Calculated properties

adsorbate-free β-Si₃N₄(101̄0), etch step HCl(g) → Cl (on 1 Si) + H (on 1 N) (HCl splitting its H-Cl bond, starting over Si and N), in-plane cell area of 1.32 nm² by rev-vdW-DF2//r2SCAN+rVV10 (remark: not checked against measurements; a barrierless path may exist) → E_a,rev 3.43 eV
polar orthorhombic HfO₂ (space group 29) with cation-site Ca at 6.25% and compensating O vacancies on 3.12% of the O sublattice, ε_xx = ε_yy = 0% referred to the polar phase's (111) plane, this phase's own lowest-energy orientation, one SQS realization, Hf₃₀Ca₂O₆₂ by DFT-r2SCAN (remark: not checked against measurements) → energy above the polar Pca2_1 film 0.0 meV per formula unit
α-cristobalite SiO₂(101) slab terminated by 4.9 single Si–OH groups per nm² of surface, etch step (*NH)Si(CH3)3 + HF(g) → *NH2 + SiF(CH3)3(g) (HF breaking the last Si-N back bond), in-plane cell area of 1.63 nm² by r2SCAN+rVV10 → E_HOMO − E_vac of the slab before reaction -6.78 eV, vacuum-aligned LUMO level of the starting slab -1.37 eV, highest occupied eigenvalue of the reacted slab, referenced to the vacuum level, with no gas-phase products present -7.46 eV, vacuum-referenced energy of the slab's lowest unoccupied state after reaction and desorption of any volatile product -1.42 eV
HCOOH* dissociating to HCO* + OH* on Ir(111) carrying 1.2 preadsorbed (EtCp) per square nanometre, A = 1.61 nm² by rev-vdW-DF2 (remark: this method missed its lab check on clean surfaces' barriers; the clean surface's cell may differ in width) → transition-state energy relative to that on the clean surface, both referenced to the gas phase -0.01 eV
gaseous Pt(PF3)4, name: tetrakis(trifluorophosphine)platinum by binary-encounter-Bethe (BEB) theory on G0W0 levels//ωB97X-D3(BJ) (remark: not checked against measurements) → total electron-impact ionization cross section at 10 eV 0.124 Å², total electron-impact ionization cross section at 12 eV 0.794 Å², total electron-impact ionization cross section at 15 eV 2.08 Å², total electron-impact ionization cross section at 20 eV 5.83 Å², total electron-impact ionization cross section at 30 eV 14.8 Å², total electron-impact ionization cross section at 50 eV 24.1 Å²
perovskite SrZrO3 with 4 Hf for Zr in 8 formula units, one quasi-random cell, stress-free, space group P-1, pseudocubic axes a ≤ b ≤ c by PBEsol on r2SCAN+rVV10 geometries (remark: this method missed its lab check) → ε_∞,aa 4.53, ion-clamped dielectric constant along b 4.56, c-axis electronic dielectric constant 4.56
amorphous InGaZnO4 (cooled at 3 K/ps), Ga atom (with a share of the trapped electrons; neighbours O at 1.86, 1.91 and 1.95 Å; nearest metal Ga at 2.35 Å; 1.95 Å from the defect) at an O vacancy holding one H (charge -1; as H on metal; the missing O was bonded to 3 Ga; nearest metals Ga at 1.7 Å, Ga at 2.0 Å, Ga at 2.2 Å, Ga at 3.0 Å and Zn at 3.3 Å) by DFT-r2SCAN (remark: a learned potential made the glass; metals trap two of the electrons, and in HSE06 such forms are almost never as stable as charge +1) → increase in s-electron count within the atomic sphere relative to the same atom without the defect 0.17
amorphous In-Ga-Zn-O (In:Ga:Zn = 1:1:2), O atom (neighbours Ga at 1.94 Å (which has 4 O), In at 2.10 Å (5 O), In at 2.16 Å (6 O); 1.68 Å from the defect) at an O vacancy (charge +2; the missing O was bonded to 4 In; nearest metals In at 2.3 Å, In at 2.4 Å, In at 2.4 Å, Zn at 2.8 Å and In at 3.3 Å) by r2SCAN with half a core hole (remark: such values missed their lab check; a learned potential made the glass; includes a lasting rearrangement of the glass) → O K-edge XANES onset shift (same atom, with defect minus without) -0.86 eV, O K-edge absorption centroid shift relative to the same atom without the defect -0.47 eV
hydroxylated alpha-Al₂O₃(11̄02), 4.1 terminal OH nm⁻² and 4.1 bridging OH nm⁻², ordered monolayer of the aminosilane C14H16F17NSi (O-H* + R-SiMe2(NMe2) → O-SiMe2R* + HNMe2, R = 1H,1H,2H,2H-perfluorodecyl), 2.74 × 10¹⁴ molecules/cm², 2 per cell by rev-vdW-DF2 (remark: this kind of calculation missed its lab check) → molecular layer thickness, taken as the vertical distance from the uncoated surface's top atom to the layer's top atom, H not counted 12.5 Å
monoclinic hafnium dioxide (P2₁/c), Al-Sr pair (AlHf–SrHf), charge -3, atom: Al with 6 O at 1.80 to 2.22 Å, part of the defect by DFT-r2SCAN → ground-state q_Bader(Al) 2.51 e
atomic N adsorbed on Ru/Si-terminated CsCl-type RuSi(110) precovered with 14.4 Si per nm², A = 0.97 nm² by rev-vdW-DF2 (remark: the surface itself rearranges) → shortest N–Si bond length between adsorbate and surface 1.78 Å
wet-etch step in which aqueous H₂O₂ breaks the Al-O bond of the Al₂O₃ cluster model AlCl₂(H₂O)-OAl(OH)₂(H₂O) while keeping its own O-O bond, 3 additional explicit water molecules, 1 M etchant, alternative to the lowest pathway found, incoming group binds to the metal first by ωB97M-V/C-PCM//B3LYP-D4 (remark: this method missed its lab check; the metal has fewer neighbors than in many solids, so may react far more easily than its film; the metal may hold too few waters; ωB97M-V's barriers on metals are below measured ones; forms with a further bridge, which can be much lower, were left out) → activation free energy at 25 °C (largest rise from the reactants or any earlier minimum) 65.6 kJ/mol
decomposition of surface-bound RhO(CH₂CHCH₂) to surface-bound Rh(CH₂CHCH₂) and oxygen adatom on Rh(100) by rev-vdW-DF2 (remark: this method puts whole depositions too far uphill) → energy of reaction with all species adsorbed separately -0.02 eV
otherwise H-saturated Ge(001)(2×1), reaction Ge2H6(g) → GeH3* + GeH3* (dissociative adsorption; GeH3 goes to the B atom and GeH3 to the Ge atom) at the two atoms of one dimer (bare Ge and bare B), surface supercell of 2.56 nm² by RPBE//r2SCAN+rVV10 (remark: not checked against measurements; other bonds change too; the product isn't quite the equation's) → E_rxn (product vs. separated reactants) -0.01 eV
hexagonal WS₂ (tungsten disulphide) (P6₃/mmc), 2H, relaxed (pure) shear in the (0001)[21̄1̄0] system by r2SCAN+rVV10 → lowest vibrational frequency of a small supercell strained 6.1% in shear (rigid translations removed, imaginary shown as negative) 0.48 THz
amorphous gallium zinc oxide with an atomic Ga:Zn ratio of 2:1, O atom (bonded to 3 Ga; 2.53 Å from the defect) at an O vacancy (charge +2; the missing O was bonded to 2 Ga and 1 Zn; nearest metals Zn at 1.9 Å, Ga at 1.9 Å, Ga at 3.0 Å, Zn at 3.3 Å and Ga at 3.5 Å) by HSE06 on r2SCAN geometries (remark: such values missed their lab check; a learned potential made the glass) → ¹⁷O quadrupolar coupling constant C_Q 6.57 MHz